Task: estimate the r2SCAN+D3(BJ)-ATM result for the (110) face of TiAgAl₂ intermetallic in P4/mmm, #123 (8.1 Å film).
Answer: density of states within about 0.2 eV of the Fermi level 0.617 states/eV per atom

Q: What does DFT (LDA) give for the (010) surface of Ge2SiC3 in Cm (4.8 Å film)?
A: The work function is 4.79 eV.

Task: estimate the PET-MAD-S 1.6 (machine-learned potential) result for Na substituting for Ca (next to 1 Bi, 8 Ca and 4 In) in Ca4InBi in P4mm (1 in 16).
Answer: substitution energy 0.71 eV

Task: estimate the DFT (LDA) result for a 2D form of Zn₂PCl.
Answer: ionization potential 4.41 eV

Q: What does DFT (LDA) give for a (110)-oriented film of beryllium tin phosphide BeSnP₂ (about 10 Å thick (on the ordered crystal's own axes))?
A: The ionization potential is 5.30 eV.

Task: estimate the DFT (PBE) result for a 2D form of Sn₂GeSe₆ in P3̄1m, #162 (2 layers).
Answer: electron affinity 5.44 eV

Task: estimate the PBE+D3(BJ) result for neutral V_Te in ordered MoSe₁.₅Te₀.₅ in Pmm2, #25 (24-atom cell).
Answer: mean outward shift of the defect site's first shell of neighbours -0.091 Å and largest shift of a host atom 0.115 Å

Q: What does DFT (PBE) give for the (110) face of ordered Hf₀.₅Zr₀.₅O₂ in I4₁/a, #88 (5.4 Å film)?
A: The electron affinity is 2.60 eV.

Q: What does DFT (PBEsol) give for a neutral C interstitial in hcp Ag in P63/mmc (36-atom cell)?
A: The density of states within about 0.4 eV of the Fermi level is 0.280 states/eV per atom.

Task: estimate the DFT (LDA) result for the (11-20) surface of MgZn2O3 in P3m1 (8.0 Å film).
Answer: mean distance to the nearest neighbour 1.897 Å, distance between the film's outermost nuclei 6.406 Å and shortest distance between two atoms 1.830 Å

Q: What does DFT (PBE) give for GeSiO4 in Pmn21?
A: The volume is 8.9 Å³ per atom.

Task: estimate the hybrid DFT (HSE06) result for Sb_S (site 1 of 5) in Sn₂HfS₅Se in P3m1, #156 (5% Sb).
Answer: theoretical gap between filled and empty levels 0.000 eV

Task: estimate the DFT (LDA) result for neutral Si_Sn in ordered Sn₀.₁₂₅Si₀.₈₇₅ in Pm, #6 (under -1% of biaxial strain in the (001) plane ({10-10} on the underlying hexagonal axes), 32-atom cell, Sn-rich) (remark: doubtful: it includes the strain energy of another functional's geometry).
Answer: formation energy -0.67 eV

Q: What does DFT (PBEsol) give for Ga₆AsP₃N₂ in P1, #1?
A: The formation energy is -0.36 eV per atom.

Task: estimate the DFT (PBE) result for a 2D form of hafnium zirconium sulfide Hf₂ZrS₆.
Answer: lattice constant a 3.662 Å, lattice constant b 19.02 Å and height between the outermost atoms 2.897 Å

Task: estimate the HSE06@PBE result for the (001) face of red ZnP₂ (18.4 Å film).
Answer: ionization potential 5.46 eV

Task: estimate the DFT (PBEsol) result for neutral V_As in Sr₃AsBr₃ in Pm3̄m, #221 (28-atom cell, from the pure elements).
Answer: formation energy 4.02 eV

Task: estimate the DFT (PBEsol) result for the barium lead arsenide Ba₂PbAs₂ in Cmc2₁, #36.
Answer: bulk modulus 33 GPa

Q: What does DFT (PBE) give for the (110) surface of MoGeSi in I4mm (11.6 Å film)?
A: The mean distance to the nearest neighbour is 2.581 Å, the distance between the film's outermost nuclei is 9.499 Å and the shortest distance between two atoms is 2.512 Å.

Task: estimate the SevenNet-0 (machine-learned potential) result for S_F in α-CaF₂ (1 in 32).
Answer: substitution energy 5.83 eV

Q: What does DFT (r2SCAN) give for Co₂LiNaCs₄F₁₂ in R3m, #160 (remark: doubtful: the cell and its end members may not have kept one structure)?
A: The energy of mixing from Cs2NaCoF6 and Cs2LiCoF6 in the R-3m structure is -5.139 meV/atom.

Task: estimate the DFT (r2SCAN) result for F_O (site 7 of 8) in ordered Mg₀.₁₂₅Zn₀.₈₇₅O in P3m1, #156 (1 in 24).
Answer: substitution energy 0.40 eV

Q: What does rigid-ion Morse (force field) give for Ti₂Ca₄SiGeO₁₂ in I4/mmm, #139 (remark: doubtful: the cell and its end members may not have kept one structure)?
A: The energy of mixing from Ca2TiSiO6 and Ca2TiGeO6 in the P4/mmm structure is 1.591 meV/atom.

Task: estimate the WC result for the (11-20) surface of InAlNSb in P3m1 (5.8 Å film) (remark: doubtful).
Answer: work function 4.70 eV

Q: What does WC give for a (110)-oriented film of gallium nitride GaN (about 8 Å thick, with Al for the outermost Ga)?
A: The ionization potential is 5.28 eV.

Q: What does PET-OMAD-S (machine-learned potential) give for SnPbSTe in R3m, #160?
A: The elastic constant C44 is 41.00 GPa, the Poisson's ratio (Hill average) is 0.289, the longitudinal speed of sound in a polycrystal is 3.277 km/s, the transverse speed of sound in a polycrystal is 1.784 km/s and the elastic Debye temperature is 194.4 K.

Q: What does PET-OMAD-S (machine-learned potential) give for a 2D form of niobium tungsten tin sulfide NbWSn₂S₈ in Cm, #8 (1 layer) (remark: doubtful: it includes the strain energy of another functional's geometry)?
A: The formation energy is -0.43 eV per atom.

Q: What does DFT (PBEsol) give for the (100) face of potassium lanthanum titanium oxide KLaTi₂O₆ in I4̄2m, #121 (8.2 Å film)?
A: The theoretical smallest direct gap is 2.341 eV.

Q: What does DFT (LDA) give for neutral Si_Ge in ordered Si₀.₅Ge₀.₂₅Sn₀.₂₅ in Pmm2, #25 (32-atom cell)?
A: The theoretical gap between filled and empty levels is 0.191 eV.

Q: What does DFT (PBEsol) give for the indium telluride In₂Te₅ in I4/m, #87 (remark: doubtful)?
A: The static dielectric constant is 24.6.

Task: estimate the DFT (r2SCAN) result for the (100) face of gadolinium copper arsenide GdCuAs₂ in P4/nmm, #129 (7.9 Å film) (remark: doubtful).
Answer: density of states within about 0.2 eV of the Fermi level 0.204 states/eV per atom and spin polarisation near the Fermi level 38.54 %

Task: estimate the r2SCAN+D3(BJ) result for a 2D form of ordered GaTe₀.₅Se₀.₅ in P6₃mc, #186 (1 layer).
Answer: mean electron effective mass 0.17 electron masses